Simulation summary

r2SCAN meta-GGA predicts that orthorhombic Cu₃Au₄Ga (Pmma) has a theoretical band gap including spin-orbit coupling of 0.00 eV.
r2SCAN meta-GGA predicts that Ca3ScZn4 (P4/mmm) has a plasma frequency ω_p of 4.42 eV, a v_F,rms of 5.37 ×10⁵ m/s, a λ × ρ_0 of 14.3 ×10⁻¹⁶ Ω m², a smallest intraband plasma frequency of 2.92 eV, a maximum Drude plasma frequency of 5.00 eV and a ρλ product along the best axis of 11.6 ×10⁻¹⁶ Ω m².